Calculated properties

WMoN2 (space group P-3m1), biaxially strained by +1.6% in the (0001) plane
functional: GGA-PBE
N(E) within ~0.2 eV of EF: 0.452 states/eV per atom
average band velocity magnitude at EF: 7.032 10⁵ m/s
elastic strain energy: 9.960 meV/atom
average in-plane stress (σxx + σyy)/2 (tensile > 0): 9.833 GPa

HfCo2 (space group Fd-3m)
functional: r²SCAN
remark: doubtful
total magnetic moment per atom: 0.66 μB per atom

MgAg2 (space group Cmcm), pressure: 4 GPa
functional: PW91
N(E) within ~0.2 eV of EF: 0.314 states/eV per atom

A15 Ta3Sn
functional: GGA-PBE
remark: doubtful: it includes the strain energy of another functional's geometry
heat of formation: 0.04 eV/atom